First-principles data

In vacancy with added H near the amorphous HfO2/amorphous In2O3 interface, d_int = 0.8 Å (in a-In2O3, from interface #1) by TASK (remark: one site in one model; shallow levels aren't counted) → lowest-formation-energy charge state with the Fermi level at the valence band edge of amorphous In2O3 2 e, q(EF = E_CBM), a-In2O3 -2 e